Cu₂InS₃ in Cc, no. 9 was studied in r²SCAN+rVV10, where its bulk modulus equals 82 GPa.
Ti2ON2 in P1 was studied in DFT (r2SCAN), where its volume equals 10.5 Å³/atom.
Within Boltzmann equation in the hybrid HSE06, with Mg's mass set to 87.6, Mg₆TiO₈ in Fm-3m, no. 225 (temperature: 600, mass of: Mg, mass: 87.6) is found to have a share of the lattice thermal conductivity that is tunnelling between modes at 600 K by the Boltzmann equation in HSE06, with one element's mass changed of 16.72 %, a share of the heat-carrying phonons' scattering that is by four-phonon collisions at 600 K by the Boltzmann equation in HSE06, with one element's mass changed of 12.0 %, a free path beyond which half of the heat is carried at 600 K by the Boltzmann equation in HSE06, with one element's mass changed of 22.6 nm, a lattice thermal conductivity along a at 600 K by the Boltzmann equation in HSE06, with one element's mass changed of 3.97 W/(m K), a lattice thermal conductivity along b at 600 K by the Boltzmann equation in HSE06, with one element's mass changed of 3.97 W/(m K) and a lattice thermal conductivity along c at 600 K by the Boltzmann equation in HSE06, with one element's mass changed of 3.97 W/(m K).
sodium tellurite (Na₂TeO₃) in P2₁/c, no. 14 was studied in hybrid DFT (HSE06), where its theoretical band gap equals 4.54 eV.
hexagonal gallium telluride in P6₃/mmc, no. 194 (donors: 10, acceptors: 10, bias: 0.8) was studied in Kwant, on bands from HSE06 with spin-orbit coupling (remark: for an indirect gap, without phonons), where its tunnelling current at a reverse bias of 0.8 V equals 5.7 log₁₀ of A/cm².
ErCu₂Ga₂ in I4/mmm, no. 139 was studied in DFT (r2SCAN), where its density equals 8.69 g/cm³, its energy above competing phases equals 19 meV/atom and its states at Fermi level equals 0.45 per eV per atom.
CaMgS₂ in R-3m, no. 166 was studied in strained cells' levels (r²SCAN, without spin-orbit coupling), where its electrons' deformation potential equals 3.9 eV.
Gd3InO6 in R-3 was studied in DFT (r2SCAN) (remark: without scattering by spins), where its lattice thermal conductivity along a at 300 K by the Boltzmann equation in r2SCAN equals 11.11 W/(m K), its lattice thermal conductivity along b at 300 K by the Boltzmann equation in r2SCAN equals 11.11 W/(m K), its lattice thermal conductivity along c at 300 K by the Boltzmann equation in r2SCAN equals 9.68 W/(m K), its mean lattice thermal conductivity with one isotope of each element at 300 K by the Boltzmann equation in r2SCAN equals 10.70 W/(m K) and its lattice thermal conductivity in its best direction at 300 K by the Boltzmann equation in r2SCAN equals 11.11 W/(m K).